crystal  space group  case  theory  remark  result
Ti2GaC MAX phase  P63/mmc  -  vdW-DF3-opt1  -  density of states within about 0.4 eV of the Fermi energy 0.396 states/eV per atom
WAl12 intermetallic  No. 204  point defect Sn(Al), 1 in 24  HSE  -  density of states within about 0.4 eV of the Fermi energy 0.250 states/eV per atom
Bi1 Br1 O2 Sr1  No. 11  (010)-oriented surface, 6.4 Å film  MACE-MPA-0 (machine-learned potential)  doubtful: the cell's symmetry or starting geometry may have kept it from a lower structure  surface energy 0.5 J m⁻²
Zr2S3 (zirconium sulfide)  No. 163  point defect v(Zr)× (site 3 of 3), 40-atom cell  HSE  -  density of states within about 0.4 eV of the Fermi energy 0.293 states/eV per atom